crystal, symmetry, system, method, remark, WF [eV]
BiCuBaAs, P4/nmm, "(100) surface, thickness t = 8.7 Å", vdW-DF2, -, 4.0
GaCuPdIr, F-43m, "(110) surface, thickness t = 10.6 Å", optB88-vdW, -, 5.2
Al2Mn, Fddd, "(010) surface, thickness t = 7.9 Å", HSE06, doubtful, 4.7
Ni4SrP2, -, "thin film exposing the (001) face, roughly 9 angstroms thick, using the ordered phase's crystallographic axes, outermost strontium atoms replaced by barium", PBEsol, -, 3.2
IrSn4, Ccce, "(010) surface, 23.0 Å film", r2SCAN, -, 4.5
Ir2BaBAs, I4mm, "(100) surface, thickness t = 9.9 Å", LDA, -, 3.9
Mg2Si, Fm-3m, "(311) surface, 5.7 Å film", rSCAN, -, 4.4
WIr8, I4/mmm, "(001) surface, 3.8 Å film", HSE06, -, 5.7
Au3Ag4In2, C2/m, "(001) surface, 8.2 Å film", HSEsol+SOC, -, 4.6
Ga2PdPtLa, P4/nmm, "(100) surface, thickness t = 8.6 Å", r2SCAN, -, 3.9
GaZnCuIr, I-4m2, "(100) surface, thickness t = 7.6 Å", TM, -, 4.5
monoclinic WP2, -, "(010) surface, thickness t = 7.9 Å", SOGGA, -, 4.8
In2AuPd, Fm-3m, "(110) surface, thickness t = 11.7 Å", TM, -, 4.4
Ru5VTa2, Pbam, "(100) surface, thickness t = 10.7 Å", r2SCAN+SOC, -, 4.1
Hg3Eu, -, "thin film exposing the (0001) face, ca. 8 Å thick", PBEsol, not the ground state, 3.8
NbTa2P3, -, "thin film exposing the (10-10) face, ~10 Å slab cut parallel to the {11-20} planes of the hexagonal parent structure", mBEEF, -, 4.1